Calculated properties

When rhombohedral TlBiS<sub>2</sub> (R-3m) (uniaxial strain ∥ [11-20]: -1.2%) is calculated with LDA, the elastic strain energy is 0.673 meV per atom and the axial stress under uniaxial loading (tensile positive) is -0.705 GPa.

When BaCaZr2O6 (Imm2) (-0.75% uniaxial strain along [100]) is calculated with GGA-PBE, the elastic strain energy is 0.581 meV per atom and the axial stress under uniaxial loading (tensile positive) is -1.574 GPa.

When orthorhombic Fe<sub>14</sub>CoNi (Cmmm) (under biaxial strain of -0.5% in the (001) plane) is calculated with MACE-MPA-0 (machine-learned potential), the elastic strain energy is 0.714 meV per atom and the mean in-plane stress σ<sub>∥</sub> (positive = tensile) is -1.955 GPa.

We ran MACE-MPA-0 (machine-learned potential) on cubic Cr<sub>3</sub>Si (Fm-3m) (under biaxial strain of +3% in the (110) plane) and found that its elastic strain energy is 16.04 meV per atom and its mean in-plane stress σ<sub>∥</sub> (positive = tensile) is 7.102 GPa.

We ran GGA-PBEsol on rhombohedral BaHfN<sub>2</sub> (R3m) (under biaxial strain of -2.4% in the (0001) plane) and found that its elastic strain energy is 14.68 meV per atom and its mean in-plane stress σ<sub>∥</sub> (positive = tensile) is -5.171 GPa.

When AlN (F-43m) (-1% biaxial strain in the (111) plane) is calculated with r²SCAN, the elastic strain energy is 3.487 meV per atom and the mean in-plane stress σ<sub>∥</sub> (positive = tensile) is -5.459 GPa.

When rutile SnO2 (P42/mnm) (+0.8% uniaxial strain along [001]) is calculated with optB88-vdW, the elastic strain energy is 0.659 meV per atom and the axial stress under uniaxial loading (tensile positive) is 1.995 GPa.

We ran GGA-PBE on Ga3AlP2As2 (Pmm2) (+1% uniaxial strain along [001]) and found that its elastic strain energy is 0.544 meV per atom and its axial stress under uniaxial loading (tensile positive) is 0.843 GPa.

We ran PBE+D3 on tetragonal RbNaHI (P4mm) (uniaxial ε_[001] = +2%, ε<sub>⊥</sub> = 0) and found that its elastic strain energy is 1.060 meV per atom and its axial stress under uniaxial loading (tensile positive) is 0.494 GPa.

When Ba2CaTi3O9 (Amm2) (-0.75% biaxial strain in the (001) plane) is calculated with rigid-ion Morse (force field) (remark: doubtful), the elastic strain energy is 1.525 meV per atom and the mean in-plane stress σ<sub>∥</sub> (positive = tensile) is -2.668 GPa.

We ran PET-OMat-S (machine-learned potential) on orthorhombic PbBiO<sub>2</sub>Cl (Cmcm) (under +2.25% shear between [010] and [001]) and found that its elastic strain energy is 0.320 meV per atom and its shear stress σ<sub>s</sub> is 0.222 GPa.

We ran r²SCAN on rhombohedral Li<sub>2</sub>Sr<sub>6</sub>SbAsO<sub>12</sub> (R-3) (under biaxial strain of -1.6% in the (11-20) plane) and found that its elastic strain energy is 4.571 meV per atom and its mean in-plane stress σ<sub>∥</sub> (positive = tensile) is -3.479 GPa.

We ran GGA-PBE on monoclinic ordered Rb<sub>0.5</sub>Na<sub>0.5</sub>HO (Pm) (uniaxial ε_[001] = -3%, ε<sub>⊥</sub> = 0) and found that its elastic strain energy is 1.341 meV per atom and its axial stress under uniaxial loading (tensile positive) is -0.795 GPa.

We ran PET-OMAD-S (machine-learned potential) on tetragonal ordered Hf<sub>0.5</sub>Zr<sub>0.5</sub>O<sub>2</sub> (P-4m2) (uniaxial strain ∥ [001]: +2%) and found that its elastic strain energy is 3.712 meV per atom and its axial stress under uniaxial loading (tensile positive) is 5.198 GPa.

We ran MACE-MPA-0+D3(BJ) (machine-learned potential) on PbHgTe2 (R3m) (+3.6% biaxial strain in the (0001) plane) and found that its elastic strain energy is 12.51 meV per atom and its mean in-plane stress σ<sub>∥</sub> (positive = tensile) is 1.384 GPa.

When 4H-Ge (P6<sub>3</sub>/mmc) (under biaxial strain of -2% in the (0001) plane) is calculated with GGA-PBE, the elastic strain energy is 9.285 meV per atom and the mean in-plane stress σ<sub>∥</sub> (positive = tensile) is -3.188 GPa.